r2SCAN+rVV10 run on a-BN (sp²), reaction B-N + H2S → B-SH + H-N of one molecule with one B-N bond, at one 1.48 Å bond picked for a low transition state and for a low product, with the attacked B bonded to 3 N, and the leaving N to 3 B at angles of 102° and 143° to the bond (remark: barely checked against measurements; the glass is a bond-switching model; probably about 0.2 eV too low, to judge by coupled cluster on molecules; the highest of 2 saddles) finished: barrier height ΔE‡ relative to the infinitely separated molecule and glass = 0.11 eV, reaction barrier measured from the molecule's most stable state beside the bond = 0.64 eV
r2SCAN on r2SCAN+rVV10 geometries run on OSG (SiCOH) with one methyl group per three Si atoms (modeled as Si₃₀C₁₀O₅₅H₃₀), reaction Si-CH3 + CH3OH → Si-OCH3 + CH4 of one molecule with one Si-CH3 bond, mean over 3 typical bonds (remark: barely checked against measurements; the glass is a bond-switching model; probably about 0.2 eV too low, to judge by coupled cluster on molecules) finished: barrier height ΔE‡ relative to the infinitely separated molecule and glass = 1.87 eV, reaction barrier measured from the molecule's most stable state beside the bond = 1.94 eV
r2SCAN on r2SCAN+rVV10 geometries run on amorphous GeSe2, reaction Ge-Se + HF → Ge-F + H-Se of one molecule with one Ge-Se bond, at one 2.56 Å bond picked for a low transition state, with the attacked Ge bonded to 2 Se, and the leaving Se to 2 Ge at an angle of 111° to the bond (remark: barely checked against measurements; a learned potential made the glass; other bonds change too; probably about 0.2 eV too low, to judge by coupled cluster on molecules) finished: barrier height ΔE‡ relative to the infinitely separated molecule and glass = 0.49 eV, reaction barrier measured from the molecule's most stable state beside the bond = 0.50 eV
rev-vdW-DF2 on r2SCAN+rVV10 geometries run on Zr₂Al₂O₇ in the amorphous state, reaction Zr-O + H2 → Zr-H + H-O of one molecule with one Zr-O bond, at one 2.16 Å bond picked as typical, with the attacked Zr bonded to 6 O, and the leaving O to 1 Al and 2 Zr at angles of 117° and 125° to the bond (remark: barely checked against measurements; a learned potential made the glass; other bonds change too; probably about 0.2 eV too low, to judge by coupled cluster on molecules; the search is unsure in glasses with a metal; the attacked bond doesn't fully break) finished: barrier height ΔE‡ relative to the infinitely separated molecule and glass = 2.52 eV, reaction barrier measured from the molecule's most stable state beside the bond = 1.55 eV
r2SCAN on r2SCAN+rVV10 geometries run on Hf₂Si₂O₅N₂ in the amorphous state, reaction Si-O + NH3 → Si-NH2 + H-O of one molecule with one Si-O bond, at one 1.65 Å bond picked as typical, with the attacked Si bonded to 2 O and 2 N, and the leaving O to 1 Si and 2 Hf at angles of 85° and 133° to the bond (remark: barely checked against measurements; a learned potential made the glass; other bonds change too; probably about 0.2 eV too low, to judge by coupled cluster on molecules; the search is unsure in glasses with a metal; the highest of 2 saddles; includes a lasting rearrangement of the glass; a higher saddle may lie on the way) finished: barrier height ΔE‡ relative to the infinitely separated molecule and glass = 3.26 eV
rev-vdW-DF2 on r2SCAN+rVV10 geometries run on amorphous SiOCN with 11% H (modelled as Si40O40N18C10H14), reaction Si-N + HBr → Si-Br + H-N of one molecule with one Si-N bond, lowest found in a search over such bonds (remark: barely checked against measurements; the glass is a bond-switching model; probably about 0.2 eV too low, to judge by coupled cluster on molecules; the attacked bond doesn't fully break) finished: barrier height ΔE‡ relative to the infinitely separated molecule and glass = 0.11 eV
rev-vdW-DF2 on r2SCAN+rVV10 geometries run on BPSG with an atomic ratio B:P:Si = 3:2:14 (modeled as Si₂₈B₆P₄O₇₅), reaction P=O + H2 → P(H)-OH of one molecule with one P=O bond, lowest found in a search over such bonds (remark: barely checked against measurements; the glass is a bond-switching model; probably about 0.2 eV too low, to judge by coupled cluster on molecules) finished: barrier height ΔE‡ relative to the infinitely separated molecule and glass = 1.41 eV
HSE06-D3(BJ)//r2SCAN+rVV10 with a CCSD(T) cluster correction run on Si(111) with one Cl bonded to every outermost Si atom, etch step (*Si)3SiCl + Br(g) → (*Si)2SiBrCl + *Si• (Br• breaking the Si-Si back bond), 1.15 nm² cell (remark: this method missed its lab check on barriers; semilocal DFT tends to lower or remove radicals' barriers; without the halogen atom's spin-orbit coupling) finished: energy of the transition state relative to the isolated reactants = 1.29 eV
r2SCAN on r2SCAN+rVV10 geometries run on GeO₂ in the amorphous state, reaction Ge-O + HBr → Ge-Br + H-O of one molecule with one Ge-O bond, at one 1.76 Å bond picked as typical, with the attacked Ge bonded to 4 O, and the leaving O to 2 Ge at an angle of 116° to the bond (remark: barely checked against measurements; a learned potential made the glass; probably about 0.2 eV too low, to judge by coupled cluster on molecules; the highest of 2 saddles; the attacked bond doesn't fully break) finished: barrier height ΔE‡ relative to the infinitely separated molecule and glass = 0.86 eV, reaction barrier measured from the molecule's most stable state beside the bond = 0.56 eV
rev-vdW-DF2//r2SCAN+rVV10 run on α-quartz SiO₂ (0001), 9.7 F/nm², etch step (*O)2SiF2 + Cl(g) → (*O)SiClF2 + *O• (Cl• breaking the Si-O back bond, from the Si side), 1.44 nm² cell (remark: r2SCAN+rVV10 missed its lab check on barriers; semilocal DFT tends to lower or remove radicals' barriers; without the halogen atom's spin-orbit coupling) finished: energy of the transition state relative to the isolated reactants = 1.09 eV
r2SCAN+rVV10 run on ZnSnO₃ in the amorphous state, reaction Sn-O + H2O → Sn-OH + H-O of one molecule with one Sn-O bond, lowest found in a search over such bonds (remark: barely checked against measurements; a learned potential made the glass; probably about 0.2 eV too low, to judge by coupled cluster on molecules; the search is unsure in glasses with a metal; the molecule may have easier ways to react; the attacked bond doesn't fully break) finished: barrier height ΔE‡ relative to the infinitely separated molecule and glass = 0.23 eV
PBE0-D3(BJ) on r2SCAN+rVV10 geometries run on GeS₂ in the amorphous state, reaction S-S + HCl → S-Cl + H-S of one molecule with one S-S bond, at one 2.05 Å bond picked for a low transition state, with the attacked S bonded to 1 S and 1 Ge, and the leaving S to 1 S and 1 Ge at an angle of 100° to the bond (remark: barely checked against measurements; a learned potential made the glass; probably about 0.2 eV too low, to judge by coupled cluster on molecules; the highest of 2 saddles; the attacked bond doesn't fully break) finished: barrier height ΔE‡ relative to the infinitely separated molecule and glass = 1.54 eV, reaction barrier measured from the molecule's most stable state beside the bond = 1.75 eV
r2SCAN on r2SCAN+rVV10 geometries run on boron-doped amorphous silica (4 B per 15 Si, Si₃₀B₈O₇₂ supercell), reaction Si-O + NH3 → Si-NH2 + H-O of one molecule with one Si-O bond, at one 1.61 Å bond picked as typical, with the attacked Si bonded to 4 O, and the leaving O to 2 Si at an angle of 153° to the bond (remark: barely checked against measurements; the glass is a bond-switching model; probably about 0.2 eV too low, to judge by coupled cluster on molecules) finished: barrier height ΔE‡ relative to the infinitely separated molecule and glass = 1.82 eV
HSE06-D3(BJ)//r2SCAN+rVV10 run on β-Si3N4(0001) with 6.0 OH and 6.0 NH per nm², etch step (*N)SiF3 + HF(g) + H2O(g) → *NH + H2O(g) + SiF4(g) (HF breaking the last Si-N back bond, with H2O as the proton's relay; once the site has reacted with 2 HF), 1.50 nm² cell (remark: r2SCAN+rVV10 missed its lab check on barriers; the reference surface relaxed to a lower form; the surface is metastable, as it has a lower form) finished: E(TS) − E(separated reactants) = 0.35 eV, energy barrier for the back reaction from the adsorbed product complex = 1.87 eV
rev-vdW-DF2 on r2SCAN+rVV10 geometries run on hydrogenated silicon-rich silicon nitride (SRN, a-SiN:H, H atomic fraction 13%) represented by Si₅₂N₅₆H₁₆, reaction Si-H + H2 → Si-H + H2 of one molecule with one Si-H bond, mean over 3 typical bonds (remark: barely checked against measurements; the glass is a bond-switching model; probably about 0.2 eV too low, to judge by coupled cluster on molecules) finished: barrier height ΔE‡ relative to the infinitely separated molecule and glass = 2.55 eV, reaction barrier measured from the molecule's most stable state beside the bond = 2.39 eV
r2SCAN+rVV10 run on amorphous SiO_x (x = 1.75) in a supercell of composition Si₄₀O₇₀, reaction Si-O + HBr → Si-Br + H-O of one molecule with one Si-O bond, at one 1.63 Å bond picked for a low transition state, with the attacked Si bonded to 3 O and 1 Si, and the leaving O to 2 Si at an angle of 129° to the bond (remark: barely checked against measurements; the glass is a bond-switching model; probably about 0.2 eV too low, to judge by coupled cluster on molecules; the highest of 2 saddles) finished: barrier height ΔE‡ relative to the infinitely separated molecule and glass = 0.58 eV, reaction barrier measured from the molecule's most stable state beside the bond = 1.01 eV
PBE0-D3(BJ) on r2SCAN+rVV10 geometries run on fluorosilicate glass (SiOF) with 7 atomic percent fluorine (model composition Si₃₆F₈O₆₈), reaction Si-F + H2S → Si-SH + HF of one molecule with one Si-F bond, lowest found in a search over such bonds (remark: barely checked against measurements; the glass is a bond-switching model; probably about 0.2 eV too low, to judge by coupled cluster on molecules) finished: barrier height ΔE‡ relative to the infinitely separated molecule and glass = 1.52 eV
r2SCAN on r2SCAN+rVV10 geometries run on amorphous Ga2O3, reaction Ga-O + NH3 → Ga-NH2 + H-O of one molecule with one Ga-O bond, mean over 3 typical bonds (remark: barely checked against measurements; a learned potential made the glass; probably about 0.2 eV too low, to judge by coupled cluster on molecules; the search is unsure in glasses with a metal; at some sites the attacked bond doesn't fully break; a higher saddle may lie on the way; at some sites it includes a lasting rearrangement of the glass) finished: barrier height ΔE‡ relative to the infinitely separated molecule and glass = 2.51 eV
r2SCAN+rVV10 run on amorphous Al2SiO5, reaction Si-O + HCl → Si-Cl + H-O of one molecule with one Si-O bond, lowest found in a search over such bonds (remark: barely checked against measurements; a learned potential made the glass; probably about 0.2 eV too low, to judge by coupled cluster on molecules; the search is unsure in glasses with a metal; the molecule may have easier ways to react; the attacked bond doesn't fully break; includes a lasting rearrangement of the glass) finished: barrier height ΔE‡ relative to the infinitely separated molecule and glass = 0.87 eV
rev-vdW-DF2 on r2SCAN+rVV10 geometries run on amorphous Nb2O5, reaction Nb-O + H2S → Nb-SH + H-O of one molecule with one Nb-O bond, at one 1.94 Å bond picked as typical, with the attacked Nb bonded to 7 O, and the leaving O to 2 Nb at an angle of 166° to the bond (remark: barely checked against measurements; a learned potential made the glass; other bonds change too; probably about 0.2 eV too low, to judge by coupled cluster on molecules; the search is unsure in glasses with a metal; the attacked bond doesn't fully break) finished: barrier height ΔE‡ relative to the infinitely separated molecule and glass = 0.75 eV, reaction barrier measured from the molecule's most stable state beside the bond = 0.29 eV
r2SCAN+rVV10 run on ZrSiO₄ in the amorphous state, reaction Si-O + H2 → Si-H + H-O of one molecule with one Si-O bond, at one 1.65 Å bond picked as typical, with the attacked Si bonded to 4 O, and the leaving O to 1 Si and 2 Zr at angles of 98° and 139° to the bond (remark: barely checked against measurements; a learned potential made the glass; probably about 0.2 eV too low, to judge by coupled cluster on molecules; the search is unsure in glasses with a metal; the attacked bond doesn't fully break) finished: barrier height ΔE‡ relative to the infinitely separated molecule and glass = 2.50 eV
r2SCAN+rVV10 run on clean AlN(0001)-(2×2) with Al adatoms, reaction N2H4(g) → NH2* + NH2* (dissociative adsorption; NH2 goes to the Al adatom and NH2 to the Al rest atom) at an adatom and the nearest rest atom (bare Al and bare Al), 1.00 nm² cell (remark: this method missed its lab check on barriers) finished: apparent activation energy (TS relative to the separated reactants) = -1.43 eV, reverse activation energy = 3.61 eV
r2SCAN on r2SCAN+rVV10 geometries run on Y₂O₃ in the amorphous state, reaction Y-O + NH3 → Y-NH2 + H-O of one molecule with one Y-O bond, at one 2.44 Å bond picked as typical, with the attacked Y bonded to 6 O, and the leaving O to 4 Y at angles of 100°, 106° and 142° to the bond (remark: barely checked against measurements; a learned potential made the glass; other bonds change too; probably about 0.2 eV too low, to judge by coupled cluster on molecules; the search is unsure in glasses with a metal; the attacked bond doesn't fully break; counted from a lower form of the glass) finished: barrier height ΔE‡ relative to the infinitely separated molecule and glass = 1.74 eV
rev-vdW-DF2 on r2SCAN+rVV10 geometries run on amorphous GeSe, reaction Ge-Se + HF → Ge-F + H-Se of one molecule with one Ge-Se bond, at one 2.37 Å bond picked as typical, with the attacked Ge bonded to 2 Se and 2 Ge, and the leaving Se to 2 Ge at an angle of 107° to the bond (remark: barely checked against measurements; a learned potential made the glass; probably about 0.2 eV too low, to judge by coupled cluster on molecules) finished: barrier height ΔE‡ relative to the infinitely separated molecule and glass = 1.14 eV
r2SCAN+rVV10 run on CaMgSi₂O₆ in the amorphous state, reaction Ca-O + H2 → Ca-H + H-O of one molecule with one Ca-O bond, at one 2.47 Å bond picked as typical, with the attacked Ca bonded to 5 O, and the leaving O to 1 Si, 2 Mg and 1 Ca at angles of 92°, 97° and 117° to the bond (remark: barely checked against measurements; a learned potential made the glass; other bonds change too; probably about 0.2 eV too low, to judge by coupled cluster on molecules; the search is unsure in glasses with a metal; includes a lasting rearrangement of the glass) finished: barrier height ΔE‡ relative to the infinitely separated molecule and glass = 2.72 eV
r2SCAN on r2SCAN+rVV10 geometries run on Si₂₇C₁₈O₄₅H₅₄ model of porous organosilicate glass (SiCOH) with two methyls for every three silicon atoms, reaction Si-O + H2S → Si-SH + H-O of one molecule with one Si-O bond, at one 1.63 Å bond picked as typical, with the attacked Si bonded to 3 O and 1 C, and the leaving O to 2 Si at an angle of 143° to the bond (remark: barely checked against measurements; the glass is a bond-switching model; probably about 0.2 eV too low, to judge by coupled cluster on molecules) finished: barrier height ΔE‡ relative to the infinitely separated molecule and glass = 2.16 eV, reaction barrier measured from the molecule's most stable state beside the bond = 2.34 eV
PBE0-D3(BJ) on r2SCAN+rVV10 geometries run on amorphous SiOₓ with x = 1.5 (modelled as Si44O66), reaction Si-O + H2 → Si-H + H-O of one molecule with one Si-O bond, at one 1.66 Å bond picked for a low transition state, with the attacked Si bonded to 2 O and 2 Si, and the leaving O to 2 Si at an angle of 147° to the bond (remark: barely checked against measurements; the glass is a bond-switching model; probably about 0.2 eV too low, to judge by coupled cluster on molecules) finished: barrier height ΔE‡ relative to the infinitely separated molecule and glass = 1.78 eV, reaction barrier measured from the molecule's most stable state beside the bond = 1.94 eV
PBE0-D3(BJ) on r2SCAN+rVV10 geometries run on hydrogenated amorphous silicon carbide (SiC:H) with 42% H (modelled as Si40C44H60), reaction Si-CH3 + H2S → Si-SH + CH4 of one molecule with one Si-CH3 bond, at one 1.86 Å bond picked as typical, with the attacked Si bonded to 4 C, and the leaving C to 3 H and 1 Si at angles of 107°, 113° and 114° to the bond (remark: barely checked against measurements; the glass is a bond-switching model; probably about 0.2 eV too low, to judge by coupled cluster on molecules; the highest of 2 saddles) finished: barrier height ΔE‡ relative to the infinitely separated molecule and glass = 2.63 eV, reaction barrier measured from the molecule's most stable state beside the bond = 2.77 eV
rev-vdW-DF2 on r2SCAN+rVV10 geometries run on LaAlO₃ in the amorphous state, reaction Al-O + H2 → Al-H + H-O of one molecule with one Al-O bond, at one 1.81 Å bond picked as typical, with the attacked Al bonded to 5 O, and the leaving O to 2 Al and 1 La at angles of 114° and 125° to the bond (remark: barely checked against measurements; a learned potential made the glass; other bonds change too; probably about 0.2 eV too low, to judge by coupled cluster on molecules; the search is unsure in glasses with a metal; the attacked bond doesn't fully break) finished: barrier height ΔE‡ relative to the infinitely separated molecule and glass = 2.55 eV
rev-vdW-DF2 on r2SCAN+rVV10 geometries run on amorphous silicon oxycarbide with 9% C and no H (modelled as Si42C10O64), reaction Si-C + HCl → Si-Cl + H-C of one molecule with one Si-C bond, at one 1.89 Å bond picked as typical, with the attacked Si bonded to 2 O and 2 C, and the leaving C to 4 Si at angles of 82°, 112° and 120° to the bond (remark: barely checked against measurements; the glass is a bond-switching model; probably about 0.2 eV too low, to judge by coupled cluster on molecules) finished: barrier height ΔE‡ relative to the infinitely separated molecule and glass = 2.81 eV, reaction barrier measured from the molecule's most stable state beside the bond = 3.21 eV
rev-vdW-DF2 on r2SCAN+rVV10 geometries run on amorphous Si2N2O, reaction Si-N + CH3OH → Si-OCH3 + H-N of one molecule with one Si-N bond, at one 1.72 Å bond picked as typical, with the attacked Si bonded to 4 N, and the leaving N to 3 Si at angles of 118° and 128° to the bond (remark: barely checked against measurements; a learned potential made the glass; other bonds change too; probably about 0.2 eV too low, to judge by coupled cluster on molecules; the attacked bond doesn't fully break) finished: barrier height ΔE‡ relative to the infinitely separated molecule and glass = 3.36 eV, reaction barrier measured from the molecule's most stable state beside the bond = 0.63 eV